First-principles data

Ru at the Σ3 (111)[1-10] symmetric tilt grain boundary (coherent twin) in fcc Rh, substituting for Rh, 3.2 solute atoms per nm²; r²SCAN (remark: the solute's site lies off the boundary plane); shortest Ru-Rh contact: 2.67 angstrom; Bader partial charge on the Ru solute: 0.22 e; expansion normal to the boundary relative to the clean boundary: -0.01 angstrom